According to r2SCAN, gallium(III) nitride (GaN) (F4̄3m, #216) (under uniaxial tension along [111], all other stress components relaxed) has a bond distance r_Ga–N (bond with the largest elongation, ε_tensile = 0%) of 1.950 Å, a bond distance r_Ga–N (bond with the largest elongation, ε_tensile = 1%) of 1.962 Å, a bond distance r_Ga–N (bond with the largest elongation, ε_tensile = 2.5%) of 1.980 Å, a bond distance r_Ga–N (bond with the largest elongation, ε_tensile = 5%) of 2.015 Å, a bond distance r_Ga–N (bond with the largest elongation, ε_tensile = 7.5%) of 2.059 Å and a bond distance r_Ga–N (bond with the largest elongation, ε_tensile = 10%) of 2.112 Å.